Computed values

Formula	Case	Method	R(H-C) in the transition-state geometry, new bond [angstrom]	R(In-O) in the transition-state geometry, new bond [angstrom]	R(O-H) in the transition-state geometry, bond broken [angstrom]	R(In-C) in the transition-state geometry, bond broken [angstrom]	Lower bound on ν‡ (imaginary mode, absolute value) [cm⁻¹]
TiN(111) surface with every next-layer N site taken by O and H bound to one O in three	reaction O-H* + InMe3 → O-InMe2* + CH4 (first ligand exchange), 0.93 nm² cell	r2SCAN+rVV10	1.43	2.21	1.19	2.39	989